At the r2SCAN+rVV10 level, KYPdCl₆ (potassium yttrium palladium chloride) (#149) shows a m_n* parallel to the (001) plane of 12 m_e. At the r2SCAN level, Cs₇Au₄At (#8) shows a closest Cs–Au contact distance of 3.44 Å and a closest Cs–At contact distance of 3.85 Å. According to r2SCAN+U, Li2FeSiO4 (Pnma) has a band-gap shift per unit pressure of 33.8 meV/GPa, a calculated volumetric deformation potential of the energy gap of -2.70 eV, a calculated rate of change of the minimum vertical gap with the natural logarithm of volume of -2.70 eV, a d ln μ/d ln V of the magnetic moment μ of 0.06 and an inverse volume compressibility of 79.7 GPa. At the r2SCAN level, Ti₂Pt₂Au intermetallic (#127) shows an ε_1 at 633 nm of 0.69 and an imaginary permittivity ε″ at 633 nm of 22.